Calculations on Bi2 P6 Sn3 (R3m) (on the lattice of Bi2Sn3As6) with r2SCAN yield a D(E) averaged from about 0.4 eV below to about 0.4 eV above EF of 0.224 states/eV per atom.
Calculations on Se5 Sn1 Te3 W3 (P3m1) with LDA yield a D(E) averaged from about 0.4 eV below to about 0.4 eV above EF of 0.443 states/eV per atom.
With HSE06+D3(BJ), we obtain for Pt1 Se1 Te1 (P-3m1) a D(E) averaged from about 0.4 eV below to about 0.4 eV above EF of 0.256 states/eV per atom.
Calculations on Ti2MnPt2CoAl2 (C222) (C222 order) with r2SCAN yield a D(E) averaged from about 0.4 eV below to about 0.4 eV above EF of 0.261 states/eV per atom, a near-EF spin polarization of 36.91 % and a maximum local spin moment of 1.671 μ_B.
With PBEsol, we obtain for Ru1 Si2 (Immm) a D(E) averaged from about 0.4 eV below to about 0.4 eV above EF of 0.222 states/eV per atom.
Calculations on Pd12In3Sn (P4/mmm) with PBEsol yield a D(E) averaged from about 0.4 eV below to about 0.4 eV above EF of 0.728 states/eV per atom.
With v2-sregTM, we obtain for Zr3HfSe2Te6 (P2/m) (+2.4% biaxial strain in the (010) plane) a D(E) averaged from about 0.4 eV below to about 0.4 eV above EF of 0.245 states/eV per atom.
Calculations on Re2 S3 Te5 Ti2 (P3m1) with HSE12s+SOC yield a D(E) averaged from about 0.4 eV below to about 0.4 eV above EF of 0.394 states/eV per atom.